DFT results

compound	symmetry	system	method	remark	specific surface energy [J/m^2]
TlCaI3	Cmcm	(010) surface	r2SCAN+rVV10	-	0.23
ZnIn$_2$Ga$_2$O$_7$(10$\bar{1}$0) slab	P6$_3$mc, #186	another cut	r²SCAN	may be polar	1.52
Ba$_2$AgGe$_2$(0 1 0) slab	Cmcm, #63	-	GGA-PBE	-	0.22
Ce$_2$N$_2$Po(0 0 1) slab	C2/m, #12	-	r2SCAN+rVV10	-	0.57
AuInGa(1 1 1) slab	F$\bar{4}$3m, #216	-	r2SCAN+rVV10	-	0.87
LiMgHf$_2$Si$_2$(1 1 1) slab	P$\bar{4}$m2, #115	-	GGA-PBE	-	1.19
ThTe	Pm-3m	(211) surface	r²SCAN	-	1.01
cubic Laves phase YRh$_2$(1 1 1) slab	-	-	GGA-PBE	-	1.79
TlSc$_2$InSe$_4$(0001) slab	R$\bar{3}$m, #166	-	r2SCAN+rVV10	-	0.20
CoIrCl$_6$(0 0 1) slab	F222, #22	no spin	r2SCAN+rVV10	-	0.33
BaTaN$_2$(0 0 1) slab	P4/nmm, #129	-	GGA-PBE	-	0.18
B19 VPt(1 0 0) slab	Pmma, #51	-	GGA-PBE	-	2.12
CsCl-type osmium monosilicide(2 1 0) slab	-	-	r²SCAN	-	2.24
Pt2Si	I4/mmm	(001) surface	r²SCAN	-	1.53
Pd2Pt2SeS3	P-4m2	(203) surface	r2SCAN+rVV10	-	1.10
HfPtGe	Pnma	(110) surface	r²SCAN	-	1.84
ZrNBr	Pmmn	(001) surface	r2SCAN+rVV10	-	0.12
ZrIr$_3$Pt$_2$Al$_2$(1 1 3) slab	P4/mmm, #123	-	r²SCAN	-	2.36
LiHf$_2$Te$_3$(0001) slab	P6$_3$/mmc, #194	-	r2SCAN+rVV10	-	0.56
LuTa$_7$Rh$_2$(0 0 1) slab	P4/mmm, #123	another cut	r²SCAN	-	1.90
PaHfTc$_2$(1 0 0) slab	Fm$\bar{3}$m, #225	-	r2SCAN+rVV10	-	2.13
La$_3$InB(1 1 0) slab	Pm$\bar{3}$m, #221	-	GGA-PBE	-	0.77
aluminum orthotantalate (AlTaO$_4$)	P2/c, #13	(1 1 0) facet	r²SCAN	-	1.42
cubic Laves phase SrPd$_2$(2 1 1) slab	-	-	r²SCAN	-	1.09